{"compound": "SnGeSi2P4", "space_group": "I-4", "method": "r2SCAN", "remark": "doubtful: it includes the strain energy of another functional's geometry", "heat of formation [eV/atom]": 0.12}
{"compound": "Fe2 I2 O5 Sr3", "space_group": "I4/mmm", "method": "PBE+D3(BJ)", "heat of formation [eV/atom]": -2.07}